First-principles data

Q: What does HSE06 give for a Si dangling bond (backed by one Ge, one O and one Si) with Sb in place of the Si near the interface of HfO2/SiO2 on Si0.75Ge0.25(001) strained to Si (0.6 Å inside Si₀.₇₅Ge₀.₂₅ from interface 1, the top Si₀.₇₅Ge₀.₂₅ (001) surface capped by SiO₂) (remark: one site in one model; this method missed its lab check)?
A: The isotropic Sb-121 hyperfine coupling of the atom with the most spin (charge state -1) is 34.2 MHz.